DFT results

PBEsol run on Ru (No. 194), rhenium atoms randomly occupying ruthenium lattice sites, 25.0 per 100 lattice sites finished: typical nearest-neighbor distance d(Re–Re) = 2.67 Å, typical nearest-neighbor distance from Re to Ru = 2.63 Å, typical nearest-neighbor distance d(Ru–Ru) = 2.63 Å
PBEsol run on Ta (No. 229), rhenium atoms randomly occupying tantalum lattice sites, 12.0 per 100 lattice sites finished: typical nearest-neighbor distance d(Re–Re) = 3.01 Å, typical nearest-neighbor distance from Re to Ta = 2.74 Å, typical nearest-neighbor distance d(Ta–Ta) = 2.79 Å